DFT results

Sc$_6$OsTe$_2$ (scandium osmium telluride) (space group P$\bar{6}$2m), iodine at the tellurium position, 1 out of 6 by r2SCAN → substitution energy E$_{sub}$ 1.42 eV
Cd$_2$ZnTe$_3$ (cadmium zinc telluride) (space group P1), selenium at the tellurium position (site 6 of 6), 1 out of 12 by N12 (remark: doubtful: it includes the strain energy of another functional's geometry) → substitution energy E$_{sub}$ -0.29 eV
PtTe2, Ti substituting for Pt in a sheet, 1 in 12 by PET-OMat-S (machine-learned potential) (remark: doubtful) → substitution energy E$_{sub}$ -0.37 eV
intermetallic Zr$_5$Pt$_3$ (space group P6$_3$/mcm), hafnium at the zirconium position (8-fold site), 1 out of 20 by r2SCAN+rVV10+SOC (remark: doubtful: it includes the strain energy of another functional's geometry) → substitution energy E$_{sub}$ -0.03 eV
Hf$_2$S$_3$Te, arsenic at the tellurium position in a sheet, 1 out of 6 by HSE06 (remark: doubtful: it includes the strain energy of another functional's geometry) → substitution energy E$_{sub}$ 1.31 eV
chalcopyrite CuBS$_2$, lead at the copper position, 1 out of 8 by r2SCAN → substitution energy E$_{sub}$ 4.66 eV
Sc$_2$S (scandium sulfide) (space group P6$_3$mc), nitrogen at the sulfur position, 1 out of 8 by PBEsol → substitution energy E$_{sub}$ 0.19 eV
intermetallic ScHfIr$_2$ (space group P4/mmm), iron at the iridium position, 1 out of 16 by PET-OMat-S (machine-learned potential) → substitution energy E$_{sub}$ 1.30 eV
HfIrRhSn (space group I-4m2), Ta substituting for Hf, 1 in 8 by vdW-DF2 (remark: doubtful: it includes the strain energy of another functional's geometry) → substitution energy E$_{sub}$ 1.51 eV
InB2P2As (space group P3m1), Ge substituting for As, 1 in 4 by PBEsol → substitution energy E$_{sub}$ -0.01 eV
stannite Cu$_2$ZnSiTe$_4$, niobium at the silicon position, 1 out of 4 by r2SCAN+D3(BJ)-ATM → substitution energy E$_{sub}$ 0.31 eV
Cu2Sb-type MnAlGe (space group P4/nmm), Li substituting for Ge, 1 in 8 by PET-OMat-S (machine-learned potential) → substitution energy E$_{sub}$ 1.13 eV
Ca2CuO3 (space group Immm), Sn substituting for Ca, 1 in 10 by SevenNet-l3i5 (machine-learned potential) → substitution energy E$_{sub}$ 3.85 eV
HfTi3VN5 (space group R3m), Mn substituting for V, 1 in 4 by r2SCAN+rVV10 (remark: doubtful: the cells may be in different spin or electronic states, so their differences needn't come from the stated change) → substitution energy E$_{sub}$ 0.75 eV
CrB-type YSi (space group Cmcm), Ge substituting for Si, 1 in 16 by SevenNet-l3i5 (machine-learned potential) → substitution energy E$_{sub}$ -0.07 eV
BaZn2Ga6 (space group P4/mmm), Al substituting for Ga (10-fold site), 1 in 24 by PBEsol → substitution energy E$_{sub}$ -0.05 eV
intermetallic Mg$_{14}$InGa (space group P4/mmm), lithium at the gallium position, 1 out of 4 by BEEF-vdW (remark: doubtful: it includes the strain energy of another functional's geometry) → substitution energy E$_{sub}$ 0.29 eV
NbSe$_2$IBr (space group P$\bar{1}$), chlorine at the iodine position, 1 out of 6 by HSE06+D3(BJ) → substitution energy E$_{sub}$ -0.41 eV
SbSeCl (space group R$\bar{3}$m), lead at the antimony position, 1 out of 8 by rVV10 → substitution energy E$_{sub}$ 0.00 eV
PtPd9Sn2 (space group P4/mmm), Si substituting for Sn, 1 in 8 by MACE-MPA-0 (machine-learned potential) → substitution energy E$_{sub}$ 0.45 eV
Ru$_2$Si (ruthenium silicide) (space group Pnma), nickel at the silicon position, 1 out of 8 by r2SCAN → substitution energy E$_{sub}$ 2.16 eV
HgZn$_3$Se$_3$Te (space group P3m1), bromine at the tellurium position, 1 out of 4 by LDA (remark: doubtful: it includes the strain energy of another functional's geometry) → substitution energy E$_{sub}$ -0.62 eV
Zr$_4$GaGe$_7$ (zirconium gallium germanide) (space group C2), lead at the gallium position, 1 out of 4 by PBEsol → substitution energy E$_{sub}$ 1.24 eV
In$_3$Ga$_3$As$_5$Sb (space group Pmm2), bismuth at the antimony position, 1 out of 4 by r2SCAN → substitution energy E$_{sub}$ 0.52 eV